{"formula": "CaHBr (calcium hydride bromide)", "sg": "P4/nmm", "case": "two-dimensional crystal, 1 ML", "xc": "r2SCAN+D4", "electron affinity [eV]": 2.41}